Computed values

With r2SCAN meta-GGA, we obtain for an O atom (neighbours Zn at 1.88 Å (which has 3 O), Zn at 1.89 Å (4 O), In at 2.04 Å (5 O); 2.84 Å from the defect) at an O vacancy (charge +1; the missing O was bonded to 4 Zn; nearest metals Zn at 1.8 Å, Zn at 2.1 Å, Zn at 2.7 Å, Zn at 2.8 Å and Ga at 3.5 Å) in amorphous In-Ga-Zn oxide (In:Ga:Zn = 1:3:6) (remark: a learned potential made the glass; this form is never the stable one in HSE06) a s-orbital spin population in the atom's PAW sphere of 0.005 electrons and a l = 1 projected spin population in the atom's PAW augmentation sphere of 0.034 electrons. Calculations on an O atom (neighbours Ga at 1.83 Å (which has 4 O), Zn at 2.04 Å (4 O), Zn at 2.11 Å (4 O), In at 2.33 Å (6 O); 2.58 Å from the defect) at interstitial H (charge 0; as H on metal; nearest metals Zn at 1.7 Å, Zn at 2.7 Å, Zn at 2.8 Å, Ga at 2.9 Å and Zn at 3.0 Å) in amorphous InGaZnO4 with LAK on r2SCAN geometries (remark: a learned potential made the glass; this form is never the stable one in HSE06) yield a s-orbital spin population in the atom's PAW sphere of 0.003 electrons and a l = 1 projected spin population in the atom's PAW augmentation sphere of 0.058 electrons. Calculations on an O atom (neighbours Ga at 1.85 Å (which has 3 O), Ga at 1.87 Å (4 O), In at 2.13 Å (5 O); 3.13 Å from the defect) at an O vacancy holding one H (charge 0; as H on metal; the missing O was bonded to 2 Ga and 1 Zn; nearest metals Ga at 1.7 Å, Ga at 1.8 Å, Zn at 2.0 Å, Ga at 3.5 Å and Zn at 3.6 Å) in amorphous multicomponent oxide with In, Ga and Zn cations in a mole ratio of 1:3:2 with r2SCAN meta-GGA (remark: a learned potential made the glass; this form is never the stable one in HSE06) yield a s-orbital spin population in the atom's PAW sphere of 0.006 electrons and a l = 1 projected spin population in the atom's PAW augmentation sphere of 0.055 electrons. Calculations on an In atom (neighbours O at 2.06, 2.10, 2.12, 2.27, 2.32 and 2.58 Å; nearest metal Zn at 2.97 Å; 3.65 Å from the defect) at interstitial H (charge 0; as H on metal; nearest metals Zn at 1.8 Å, Zn at 1.8 Å, Ga at 2.5 Å, Zn at 2.9 Å and Zn at 3.0 Å) in amorphous In-Ga-Zn oxide (In:Ga:Zn = 1:1:2) with LAK on r2SCAN geometries (remark: a learned potential made the glass; the structure isn't a minimum in HSE06; this form is never the stable one in HSE06) yield a s-orbital spin population in the atom's PAW sphere of -0.001 electrons, a l = 1 projected spin population in the atom's PAW augmentation sphere of -0.001 electrons and a d-projected spin population within the atomic PAW sphere of 0.000 electrons. With r2SCAN meta-GGA, we obtain for an O atom (neighbours Ga at 1.83 Å (which has 4 O), Ga at 1.88 Å (3 O), Zn at 2.09 Å (4 O); 2.89 Å from the defect) at an O vacancy (charge +1; the missing O was bonded to 3 Ga; nearest metals Ga at 1.6 Å, Ga at 2.3 Å, Ga at 2.5 Å, Ga at 2.9 Å and Ga at 3.3 Å) in amorphous Ga-Zn-O with Ga:Zn = 5:1 (remark: a learned potential made the glass; it may ionize in a larger cell; this form is never the stable one in HSE06) a s-orbital spin population in the atom's PAW sphere of 0.007 electrons and a l = 1 projected spin population in the atom's PAW augmentation sphere of 0.052 electrons. With r2SCAN meta-GGA, we obtain for an In atom (neighbours O at 2.04, 2.07, 2.30 and 2.43 Å; nearest metal Zn at 2.80 Å; 1.98 Å from the defect) with the most spin in its sphere at an O vacancy (charge +1; the missing O was bonded to 1 In and 2 Zn; nearest metals Zn at 1.8 Å, In at 2.0 Å, Zn at 2.3 Å, Zn at 3.4 Å and Zn at 3.5 Å) in amorphous In-Zn-O with In:Zn = 1:1 (remark: a learned potential made the glass; this form is never the stable one in HSE06) a s-orbital spin population in the atom's PAW sphere of 0.101 electrons, a l = 1 projected spin population in the atom's PAW augmentation sphere of 0.086 electrons and a d-projected spin population within the atomic PAW sphere of 0.003 electrons. Calculations on an O atom (neighbours Ga at 1.86 Å (which has 4 O), In at 2.15 Å (5 O), In at 2.18 Å (4 O); 3.04 Å from the defect) at an O vacancy (charge +1; the missing O was bonded to 2 In and 1 Ga; nearest metals Ga at 1.7 Å, In at 1.9 Å, In at 2.7 Å, Ga at 3.1 Å and Ga at 3.2 Å) in amorphous In-Ga-O with In:Ga = 1:1 with r2SCAN meta-GGA (remark: a learned potential made the glass; this form is never the stable one in HSE06) yield a s-orbital spin population in the atom's PAW sphere of 0.008 electrons and a l = 1 projected spin population in the atom's PAW augmentation sphere of 0.087 electrons. Calculations on an In atom (neighbours O at 2.05, 2.13, 2.13, 2.19 and 2.22 Å; nearest metal In at 3.06 Å; 4.76 Å from the defect) at an O vacancy (charge +1; the missing O was bonded to 1 In and 2 Ga; nearest metals In at 2.1 Å, Ga at 2.2 Å, Ga at 2.4 Å, Ga at 3.2 Å and In at 3.8 Å) in amorphous multicomponent oxide with In, Ga and Zn cations in a mole ratio of 3:2:1 with HSE06 on r2SCAN geometries (remark: a learned potential made the glass; this form is never the stable one in HSE06) yield a s-orbital spin population in the atom's PAW sphere of 0.002 electrons, a l = 1 projected spin population in the atom's PAW augmentation sphere of 0.001 electrons and a d-projected spin population within the atomic PAW sphere of 0.000 electrons.